PBEsol predicts that Fe6 In1 Si1 (space group R-3m) (spins ferromagnetic) has a lattice constant a of 4.056 Å, a c-axis lattice parameter of 20.05 Å, a ρ of 8.336 g/cm3 and a mean distance to the closest neighbouring atom of 2.382 Å.
When Pd4 Se1 (P-421c) is measured, a = 5.234, c = 5.647 Å (tetragonal) and the density is 10.74 g/cm³ (pycnometry). PBEsol gives Pd4 Se1 (space group P-421c) a lattice constant a of 5.218 Å, a c-axis lattice parameter of 5.639 Å, a ρ of 10.92 g/cm3 and a mean distance to the closest neighbouring atom of 2.453 Å.
r2SCAN gives Ag3 Au2 Y3 (space group P-62m) a lattice constant a of 7.463 Å, a c-axis lattice parameter of 3.757 Å, a ρ of 9.019 g/cm3 and a mean distance to the closest neighbouring atom of 2.943 Å.
r2SCAN+D3(BJ) gives Re1 Se3 Te1 V1 (space group Pm) (-3% biaxial strain in the (001) plane) a lattice constant a of 5.798 Å, a b-axis length of 3.185 Å, a c-axis lattice parameter of 6.772 Å, a ρ of 7.989 g/cm3, a mean distance to the closest neighbouring atom of 2.497 Å and a minimum first-shell distance around Se of 2.423 Å.